First-principles data

ordered CaAl<sub>0.5</sub>In<sub>1.5</sub>O<sub>4</sub> in Pm, #6 by r2SCAN+D4 (remark: doubtful: it includes the strain energy of another functional's geometry) -> formation energy referenced to the P21/m phases of CaAl<sub>2</sub>O<sub>4</sub> and CaIn<sub>2</sub>O<sub>4</sub> 36.44 meV atom⁻¹